Computed values

- ScAl (Pm3̄m), Cr_Sc defect: DFT (r2SCAN) (remark: not checked against measurements) solution energy (against bulk Cr and bulk Sc) 1.10 eV